DFT results

[r²SCAN] rhombohedral AsI3 (R-3), at a pressure of 2 GPa: theoretical smallest valence-to-conduction band gap at the same k-point = 2.119 eV
[PBEsol] triclinic Ge2SnSiO8 (P1): theoretical smallest valence-to-conduction band gap at the same k-point = 3.407 eV
[HSE06] trigonal Cu2InGaO4 (P-3m1), +2% uniaxial strain parallel to [0001]: theoretical smallest valence-to-conduction band gap at the same k-point = 2.868 eV
[HSE06] ThPdSn (F-43m): theoretical smallest valence-to-conduction band gap at the same k-point = 0.783 eV